orthorhombic Ta6W5Ru in Immm, No. 71
functional: MACE-MPA-0 (machine-learned potential)
incompressibility: 309 GPa